Calculated properties

[DD-r²SCAN] monoclinic HfO2 (P21/c), W_Hf, spin magnetic moments of 0 and 1 μB in charge states +2 and +1, respectively (remark: such values missed their lab check): Franck–Condon relaxation energy in charge state +2 after a vertical transition from charge state +1 = 0.94 eV, S (q = +2, from the q = +1 geometry) = 17, energy of the effective phonon mode at charge +2, 1D configuration coordinate for the +2/+1 transition = 47 meV, Franck–Condon relaxation energy in charge state +1 after a vertical transition from charge state +2 = 0.98 eV, S (q = +1, from the q = +2 geometry) = 18, energy of the effective phonon mode at charge +1, 1D configuration coordinate for the +2/+1 transition = 47 meV